crystal; system; functional; remark; thermochemical threshold energy at 0 K [eV]
gas-phase dissociative ionization e⁻ + AcOtBu → CH3C(O)OC(CH3)2 + CH3⁺ + 2 e⁻; parent molecule: tert-butyl acetate; B2GP-PLYP-D3(BJ)//ωB97X-D3(BJ); this method's mean absolute error is over its lab check's limit; 13.41
electron-impact ion-pair formation from gas-phase CH2FCH2 giving C2H3F⁺ and H⁻; parent molecule: 2-fluoroethyl radical; CCSD(T)//ωB97X-D3(BJ); not checked against measurements; 10.93
gas-phase DEA reaction SO2F + e⁻ → SO2⁻ + F; -; r²SCAN-D4//ωB97X-D3(BJ); not checked against measurements; 0.87
gas-phase dissociative ionization e⁻ + SnF4(py) → SnF4⁺ + pyridine + 2 e⁻; py: pyridine; r²SCAN-D4//ωB97X-D3(BJ); not checked against measurements; 14.98
gas-phase dissociative ionization e⁻ + SiCl2(OEt) → SiCl2 + OEt⁺ (rearranged) + 2 e⁻; -; r²SCAN-D4//ωB97X-D3(BJ); not checked against measurements; 9.55
gas-phase DEA reaction RuO2Cl2 + e⁻ → RuOCl2 + O⁻; -; PBE0-D3(BJ)//ωB97X-D3(BJ); "not checked against measurements; a ground state's spin is unsure"; 2.24
O-atom loss on electron ionization of gaseous Nb(O)H (products: NbH⁺ + O + 2 e⁻); -; r²SCAN-D4//ωB97X-D3(BJ); not checked against measurements; 14.86
gas-phase DEA reaction VOCl + e⁻ → VO + Cl⁻; -; ωB97M-V//ωB97X-D3(BJ); not checked against measurements; 0.94
CH3CCl2 + Cl⁺ + 2e⁻ channel in the electron ionization of gas-phase CH3CCl3; parent molecule: 1,1,1-trichloroethane; CCSD(T)//ωB97X-D3(BJ); -; 16.04
the gas-phase dissociative ionization e⁻ + SnH(OMe) → Sn(OMe) + H⁺ + 2 e⁻; -; ωB97M-V//ωB97X-D3(BJ); not checked against measurements; 16.13
process e⁻ + ZnCl(OCH2CF3) → ZnCl⁻ + OCH2CF3 (DEA, gas phase); -; B2GP-PLYP-D3(BJ)//ωB97X-D3(BJ); not checked against measurements; 1.66
gas-phase dissociative ionization e⁻ + BMe2(NMe3) → BMe(NMe3)⁺ + CH3 + 2 e⁻; -; r²SCAN-D4//ωB97X-D3(BJ); not checked against measurements; 8.75
gas-phase dissociative ionization e⁻ + Ti(NMe2) → Ti⁺ + NMe2 + 2 e⁻; -; ωB97M-V//ωB97X-D3(BJ); "not checked against measurements; unsure, as CCSD(T) disagrees; a ground state's spin is unsure"; 9.28
gas-phase dissociative ionization e⁻ + AlEtCl2 → AlCl2 + C2H5⁺ + 2 e⁻; -; ωB97M-V//ωB97X-D3(BJ); not checked against measurements; 11.41
gas-phase dissociative electron attachment e⁻ + SiH2(OEt)2 → SiH2(OEt)⁻ + OEt; -; PBE0-D3(BJ)//ωB97X-D3(BJ); "not checked against measurements; a structure keeps a stray imaginary mode"; 3.48
the gas-phase dissociative ionization e⁻ + InMe2(OAc) → InMe(OAc)⁺ + CH3 + 2 e⁻; -; ωB97M-V//ωB97X-D3(BJ); not checked against measurements; 9.28